Q: What does HSE give for tetragonal Zn₂CuBO₄ (I4̄2m) (window: 50 130)?
A: The strongest infrared line between 50 and 130 cm⁻¹ in HSE06 is 74 cm⁻¹, the strength of the strongest infrared line between 50 and 130 cm⁻¹ in HSE06 is 15 km/mol per formula unit, the strength per volume of all the infrared lines between 50 and 130 cm⁻¹ in HSE06 is 0.19 km/mol per Å³, the share of the strongest infrared line between 50 and 130 cm⁻¹ in the strength of all, in HSE06 is 0.00 % and the highest vibration at Γ, without the longitudinal shift, in HSE06 is 886 cm⁻¹.